Calculated properties

At the DFT (r2SCAN) level, Ca₂Ba₃Ge₃(130) surface in Cmcm shows a surface energy per unit area of 0.52 J/m^2.
At the DFT (r2SCAN) level, the (100) surface of ZnO in Immm shows a surface energy per unit area of 0.60 J/m^2.